Compound  Space group  System  Method  Total hafnium spin population [electrons]  Total indium spin population [electrons]  Total oxygen spin population [electrons]
monoclinic HfO2  P21/c  complex of a missing oxygen atom and indium replacing hafnium, defect charge -2, S = 1/2, O position (3 × Hf, d_avg = 2.08 Å), ~C1 point symmetry  HSE06 hybrid DFT  0.61  0.05  0.34